DFT results

Within PBEsol on HSE06 geometries, a vacancy–Cl defect pair (Va$_{C}$–Cl$_{C}$) in 4H-SiC (4H polytype, charge +2, spin 1/2, on the quasi-cubic site of C and the quasi-cubic site of C, about C1 symmetry, nucleus: Si with 3 C at 1.87 to 1.90 Å and 1 Si at 2.65 Å, with the most spin) (remark: the isotropic part lacks core polarization) is found to have an isotropic ²⁹Si hyperfine coupling a of -215 MHz and an axial ²⁹Si hyperfine coupling b (A∥ = a + 2b) of -27.9 MHz.

A Co–C defect pair (Co$_{i}$–C$_{Si}$) in Si (charge 0, spin 1/2, about C2v symmetry, nucleus: Si with 4 Si at 2.35 to 2.36 Å, 4.56 Å from the atom with the most spin, mean of 4 alike) was studied in DD-PBE0 on HSE06 geometries (remark: the isotropic part lacks core polarization), where its isotropic ²⁹Si hyperfine coupling a equals -11.8 MHz and its axial ²⁹Si hyperfine coupling b (A∥ = a + 2b) equals -1.56 MHz.

An As dopant on a Si site (As$_{Si}$) in β-Si$_{3}$N$_{4}$ [P6$_{3}$/m, hexagonal] (charge -2, spin 1/2, about C1 symmetry, nucleus: Si with 4 N at 1.70 to 1.75 Å, 2.7 Å from the atom with the most spin) was studied in DD-PBE0 on HSE06 geometries (remark: this charge is never the stable one; the isotropic part lacks core polarization), where its isotropic ²⁹Si hyperfine coupling a equals -13.7 MHz and its axial ²⁹Si hyperfine coupling b (A∥ = a + 2b) equals -1.38 MHz.

A H–N defect pair (H$_{i}$–N$_{O}$) in quartz (SiO$_{2}$) [P3$_{2}$21, trigonal] (charge -1, spin 1/2, about C1 symmetry, nucleus: Si with 4 O at 1.66 to 1.70 Å, 2.29 Å from the atom with the most spin) was studied in HSE (remark: this charge is never the stable one; the isotropic part lacks core polarization), where its isotropic ²⁹Si hyperfine coupling a equals -600 MHz and its axial ²⁹Si hyperfine coupling b (A∥ = a + 2b) equals -31.5 MHz.

Within HSE, a Zn dopant on a Si site (Zn$_{Si}$) in Si$_{2}$N$_{2}$O [Cmc2$_{1}$, orthorhombic] (charge 0, spin 1, about C1 symmetry, nucleus: Si with 1 O at 1.62 Å and 3 N at 1.71 to 1.74 Å, 1.74 Å from the atom with the most spin, mean of 2 alike) (remark: the isotropic part lacks core polarization) is found to have an isotropic ²⁹Si hyperfine coupling a of 13.3 MHz and an axial ²⁹Si hyperfine coupling b (A∥ = a + 2b) of 0.12 MHz.

Within PBEsol on HSE06 geometries, a Si-on-Hf antisite defect (Si$_{Hf}$) in HfSiO$_{4}$ [I4$_{1}$/amd, tetragonal] (charge +2, spin 1, about C1 symmetry, nucleus: Si with 4 O at 1.60 to 1.72 Å, 1.72 Å from the atom with the most spin) (remark: a lower, rearranged state exists; the isotropic part lacks core polarization) is found to have an isotropic ²⁹Si hyperfine coupling a of 12.0 MHz and an axial ²⁹Si hyperfine coupling b (A∥ = a + 2b) of -0.28 MHz.

Si on Hf's site next to interstitial H in monoclinic HfO2 [P21/c] (charge 0, spin 1/2, about C1 symmetry, nucleus: Si with 3 O at 1.64 to 1.67 Å, part of the defect and with the most spin) was studied in HSE (remark: this charge is never the stable one; the isotropic part lacks core polarization), where its isotropic ²⁹Si hyperfine coupling a equals -1104 MHz and its axial ²⁹Si hyperfine coupling b (A∥ = a + 2b) equals -56.2 MHz.

Interstitial H next to interstitial O in zinc-blende SiGe [F-43m] (an ordered alloy, charge 0, spin 1/2, about Cs symmetry, nucleus: Si with 1 H at 1.52 Å, 1 O at 1.63 Å and 2 Ge at 2.35 Å, 3.13 Å from the atom with the most spin) was studied in DD-PBE0 on HSE06 geometries (remark: this charge is never the stable one; rough, as it's sensitive to the k-mesh; the isotropic part lacks core polarization), where its isotropic ²⁹Si hyperfine coupling a equals -16.2 MHz and its axial ²⁹Si hyperfine coupling b (A∥ = a + 2b) equals -2.05 MHz.